DFT results

Formula, Symmetry, Functional, Density of states within about 0.2 eV of the Fermi energy [states/eV per atom]
L21 Cu2ZnAl, "Fm-3m, no. 225", hybrid DFT (HSE06), 0.147
Lu2Mg, "P6_3/mmc, no. 194", optB88-vdW, 1.195